Calculated properties

LiTbSe2 (R-3m), (11-20) surface, 8.1 Å film by PBEsol => magnetization M 1.50 μ_B/atom
beta-Mn2V2O7 (C2/m) by PBEsol => magnetization M 0.91 μ_B/atom
monoclinic RaS₂ (#15), (010) slab, 4.8 Å thick by PBEsol => CBM depth below vacuum 3.21 eV
triclinic AlGaTe₅ (#1) by rVV10 (remark: doubtful: it relaxed to a cell whose proportions differ from the given one's by over 8%) => atomic volume 33.1 Å³ per atom
triclinic In₂PSb (#1), neutral In-site vacancy (site 2 of 4), 32-atom supercell, referenced to the pure elements by r2SCAN+D3(BJ)-ATM => E_form 2.85 eV
monoclinic Ti₃SiO₈ (#8), neutral Ti-site vacancy (5-fold site), 36-atom supercell, referenced to the pure elements by r2SCAN => E_form 15.41 eV
orthorhombic Mg₃YLu₂Ir₂Au (#38) by PBEsol => atomic volume 20.0 Å³ per atom
TiCo2NiSi5 (P3m1), Mn substituting for Ti, 1 in 4 by PBEsol => substitutional energy 1.03 eV
monoclinic BiIn₃Sb₂Te₉ (#8), two-dimensional (2D) nanosheet, thickness of 2 layers by r2SCAN+D3(BJ) => average nearest-neighbour interatomic distance 2.952 Å, geometric thickness (center to center of the outermost atoms) 17.57 Å, average interlayer spacing 10.29 Å
La3TiSb5 (P63/mcm), Mg substituting for Ti, 1 in 4 by r2SCAN => substitutional energy 0.89 eV
PbCd2ZnSe4 (Cm) by HSE06 => calculated bandgap energy 0.93 eV
tetragonal Sc₂HfZr₄Ti (#123) by TASK => N(E) within ~0.4 eV of EF 1.276 states/eV per atom
HgGeS, (11-20) film, about 9 Å thick, with Sn for the outermost Ge by LDA => CBM depth below vacuum 4.30 eV
monoclinic Ti₈Al₂C₃NO₂ (#8) by MACE-MPA-0 (machine-learned potential) => ΔHf -1.38 eV/atom
tetragonal YHfSb (#129) by r2SCAN => N(E) within ~0.4 eV of EF 0.697 states/eV per atom
hexagonal Nb₂CN (#187), neutral N-site vacancy (site 1 of 2), 48-atom supercell, referenced to the pure elements by MACE-MPA-0 (machine-learned potential) => E_form 2.95 eV
rhombohedral Mg₄Ag₃ (#148), neutral Mg-site vacancy (next to 6 Ag and 8 Mg), Ag-rich case, periodic cell with 28 atoms by r2SCAN (remark: doubtful) => E_form 0.00 eV
tetragonal Mg₆LaCu₂ (#123), neutral Mg-site vacancy (site 3 of 3), 72-atom supercell, referenced to the pure elements by PBEsol (remark: doubtful) => E_form 1.14 eV
tetragonal NpAs₂ (#129), neutral As-site vacancy (5-fold site), Np-rich case, periodic cell with 24 atoms by LDA (remark: doubtful: it includes the strain energy of another functional's geometry) => E_form 2.30 eV
cubic Ca₆GeO₈ (#225), neutral O-site vacancy (6-fold site), 30-atom supercell, referenced to the pure elements by r2SCAN => E_form 7.47 eV
monoclinic AlBN₂ (#7), (010) slab, 5.6 Å thick by HISS => ionization energy 6.12 eV
monoclinic BaSrSi₄ (#10) by PBEsol => atomic volume 23.7 Å³ per atom
tetragonal MnRh₅In₄ (#123), (101) slab, 12.4 Å thick by r2SCAN => specific surface energy 2.02 J/m²
tetragonal Cs₂TcCl₄I₂ (#139), neutral Cs-site vacancy, 36-atom simulation cell by PBEsol => N(E) within ~0.4 eV of EF 0.827 states/eV per atom
tetragonal AuNi₅Te₈ (#119) by r2SCAN => N(E) within ~0.4 eV of EF 0.597 states/eV per atom
Hf2TiNi4Si4 (Immm), Co substituting for Ni, 1 in 12 by rev-vdW-DF2 => N(E) within ~0.4 eV of EF 0.445 states/eV per atom
monoclinic AgIBr₂ (#12) by r2SCAN+D4 (remark: doubtful) => hole effective mass mh* harmonically averaged over directions 0.831 mₑ
trigonal Hf₃ZrC₂Sn₂ (#156), (112̄0) slab, 6.6 Å thick by PBEsol => calculated bandgap energy 0.00 eV
L21 MnCo₂Si, substitutional Sb on the Si site, on 1 of 8 sublattice sites by AM05 => N(E) within ~0.4 eV of EF 0.434 states/eV per atom, DOS spin polarization near EF 37.56 %, total spin magnetic moment of the cell 40.99 Bohr magnetons, largest on-site spin moment 3.035 Bohr magnetons
tetragonal Hf₄MnRh₃ (#123), (110) slab, 6.8 Å thick by PBEsol => average nearest-neighbour interatomic distance 2.692 Å, film thickness measured between the outermost atomic centers 4.713 Å, minimum interatomic distance 2.620 Å
monoclinic Al₅NAs₄ (#8) by LDA (remark: doubtful: it includes the strain energy of another functional's geometry) => ΔHf -0.59 eV/atom
hexagonal InVSe₂ (#187), (112̄0) slab, 6.6 Å thick by HSE06 => N(E) within ~0.2 eV of EF 0.239 states/eV per atom